crystal; symmetry; case; functional; remark; result
the Rh vacancy on fcc Rh(100); -; ideal cut; r2SCAN meta-GGA; "this method missed its lab check on pure metals' adatoms; may include the magnetism of the slab's underside; uses lower magnetic states in which it wasn't relaxed"; "migration barrier 1.04 eV; activation energy of diffusion, formation plus migration 1.66 eV"
orthorhombic palladium monosilicide; Pnma, #62; missing Pd atom; DFT (PBEsol); the same calculation in r2SCAN missed its lab check on diffusion in compounds; "migration barrier (along b) 1.58 eV; activation energy of diffusion, formation plus migration (along b, stoichiometric crystal at 300 °C) 2.53 eV"
the Ti adatom on Al/Ti-terminated Cmmm Al2Ti(010); -; ideal cut, lowest-energy termination, with the a axis shorter than b; RPBE; "the same calculation in r2SCAN missed its lab check on pure metals' adatoms; its lowest form is Ti on Al's site plus Al adatom; uses lower magnetic states in which it wasn't relaxed"; "migration barrier (along [100]) 0.71 eV; activation energy of diffusion, formation plus migration (along [100], stoichiometric crystal at 300 °C) 2.93 eV; migration barrier counted from the lowest metastable state on its path (along [100]) 0.71 eV; migration barrier (across [100]) 0.71 eV; activation energy of diffusion, formation plus migration (across [100], stoichiometric crystal at 300 °C) 2.93 eV; migration barrier counted from the lowest metastable state on its path (across [100]) 0.71 eV"
GB diffusion of self-interstitial Al in CsCl-type NiAl along the symmetric Σ5 (210) boundary with tilt axis [001]; -; -; DFT (PBEsol); "not checked against measurements; a path might leave an antisite behind; may depend on the cell's width"; migration barrier (along [1-20]) 1.74 eV
BN; F-43m; Ru migration by the interstitial mechanism, path: the lowest for long-range travel, charge +2; HSE06 hybrid DFT; not checked against measurements; "migration barrier 3.79 eV; migration volume (positive if pressure raises the barrier) -1.4 Å³; slope of the migration barrier with tensile biaxial strain in the (001) plane (minimum over orientations) -60 meV/%; slope of the migration barrier with tensile biaxial strain in the (001) plane (maximum over orientations) 129 meV/%; slope of the migration barrier with tensile strain under uniaxial stress along [110] (minimum over orientations) -73 meV/%; slope of the migration barrier with tensile strain under uniaxial stress along [110] (maximum over orientations) 103 meV/%"
wurtzite aluminum nitride; -; Sb_i migration, path: the lowest for long-range travel within one plane, charge -1; DFT (PBEsol); "depends on the cell's size; not checked against measurements"; migration barrier 2.24 eV
Re; P63/mmc; Co migration by the vacancy mechanism, on Re's site, paired with a vacancy of Re; PBEsol on r2SCAN geometries; not checked against measurements; "migration barrier (along [001]) 2.07 eV; upper bound on the migration barrier (in all three dimensions) 2.14 eV; top of the highest hop in which the guest moves (above the lowest guest-vacancy pair) 2.14 eV; solute-vacancy binding energy (positive if they attract) 0.09 eV"
rutile germanium dioxide; -; F_i migration, path: the lowest for long-range travel along one line, charge -1; DFT (PBEsol); not checked against measurements; migration barrier 0.12 eV
diffusion of the Si self-interstitial along the coincidence interface of tetragonal MoSi2(110) with N-terminated wurtzite AlN(000-1); -; matched at 4:9 surface cells, rotated by 0.1°, AlN strained by -2.8% and -3.1%; RPBE; "the same calculation in r2SCAN missed its lab check; an idealized interface"; "migration barrier (along [-111]) 1.34 eV; migration barrier (in the plane, perpendicular to [-111]) 1.34 eV; migration barrier in the easiest direction minus the bulk's 0.95 eV; migration barrier in the easiest direction minus the bulk's, plus the segregation energy -4.16 eV"
diffusion of the Ti vacancy in bulk C54 TiSi2; -; -; RPBE; the same calculation in r2SCAN missed its lab check; migration barrier 3.57 eV
tetragonal iridium oxide; P4_2/mnm, #136; Al diffusing by the vacancy mechanism, Ir-site substitutional–vacancy pair, vacancy also on the Ir site; r2SCAN meta-GGA; "not checked against measurements; activation energies built on it missed their lab check"; "migration barrier (along [001]) 4.80 eV; upper bound on the migration barrier (in all three dimensions) 4.93 eV"
zinc-blende gallium phosphide; F-43m, #216; vacancy-assisted diffusion of substitutional Ge on Ga sites, path: the lowest for long-range travel, charge -2; r2SCAN meta-GGA; not checked against measurements; "migration barrier 2.31 eV; migration volume (positive if pressure raises the barrier) 0.4 Å³; slope of the migration barrier with tensile biaxial strain in the (001) plane (minimum over orientations) -55 meV/%; slope of the migration barrier with tensile biaxial strain in the (001) plane (maximum over orientations) 104 meV/%; slope of the migration barrier with tensile strain under uniaxial stress along [110] (minimum over orientations) -34 meV/%; slope of the migration barrier with tensile strain under uniaxial stress along [110] (maximum over orientations) 65 meV/%"
cubic titanium nitride; Fm-3m, #225; Fe diffusing by the vacancy mechanism, Ti-site substitutional–vacancy pair, vacancy also on the Ti site; RPBE on r2SCAN geometries; "not checked against measurements; activation energies built on it missed their lab check"; "migration barrier (in all three dimensions) 2.73 eV; top of the highest hop in which the guest moves (above the lowest guest-vacancy pair) 1.26 eV"
tetragonal TiTaN2; I4_1/amd, #141; Ru diffusing by the vacancy mechanism, ordered alloy, substitutional on the N site, paired with a N vacancy; r2SCAN meta-GGA; "not checked against measurements; activation energies built on it missed their lab check"; "migration barrier (in all three dimensions) 2.12 eV; top of the highest hop in which the guest moves (above the lowest guest-vacancy pair) 2.11 eV"
tetragonal molybdenum disilicide; I4/mmm, #139; Ti diffusing by the vacancy mechanism, Mo-site substitutional–vacancy pair, vacancy also on the Mo site; RPBE on r2SCAN geometries; "not checked against measurements; a structure wasn't relaxed in its final electronic state; an upper bound; activation energies built on it missed their lab check"; "migration barrier (within the (001) plane) 5.72 eV; upper bound on the migration barrier (in all three dimensions) 8.29 eV; top of the highest hop in which the guest moves (above the lowest guest-vacancy pair) 4.21 eV"
aluminum vacancy on a D022-structured Al3Nb surface with (103) orientation and an outermost Al layer; -; ideal bulk truncation, energetically most favorable termination; RPBE; "the same calculation in r2SCAN missed its lab check on pure metals' adatoms; uses lower magnetic states in which it wasn't relaxed; this ideal face wouldn't be stable in equilibrium"; "migration barrier (along [010]) 0.76 eV; migration barrier (across [010]) 1.49 eV"